Crystal & Case & Functional & Remark & Mean Bader charge ⟨q_Si⟩ of its bonding partners before the recoil [e] \\
\hline
hydrogen-terminated silicon (100)-(2×1) with singly capped dimer atoms and 3.4 × 10¹⁴ cm⁻² of chlorine in place of hydrogen & recoil ejection of Cl from the surface, Cl recoil perpendicular to and away from the surface, outermost site, 1 Cl–Si surface bond, cell area 1.18 nm², 0 K & r²SCAN & Bader's method divides the host's own bonds unreliably & 0.63 \\